Simulation summary

Formula, Symmetry, Case, Theory, Mean Zr–neighbor distance (6 nearest neighbors) [Å]
ZrTiO4 (zirconium titanate), Pmma, 2/2 superlattice, HSE06, 2.078